Simulation summary

## orthorhombic europium chromium oxide EuCrO₃ in Pnma
r2SCAN+U results
N(E_F): 0.41 per eV per atom

## monoclinic cesium neptunium plutonium telluride Cs₂Np₂PuTe₆ in C2/m
r2SCAN+rVV10 results
N(E_F): 0.10 per eV per atom